1. monoclinic BiY<sub>2</sub>Na<sub>3</sub>Se<sub>6</sub> (space group #12): r2SCAN shifted to the HSE06 gap with spin–orbit coupling refractive index at long wavelengths 2.61, electronic permittivity 6.79, refractive index at 589 nm 2.90, birefringence at long wavelengths 0.175, birefringence at 589 nm 0.261, Abbe number 4.9
2. monoclinic Rb<sub>2</sub>Te<sub>5</sub> (space group #12): r2SCAN+rVV10 shifted to the HSE06 gap refractive index at long wavelengths 3.42, electronic permittivity 11.7, refractive index at 589 nm 4.04, birefringence at long wavelengths 0.856, birefringence at 589 nm 2.758, onset of direct absorption at 1 per μm 1.23 eV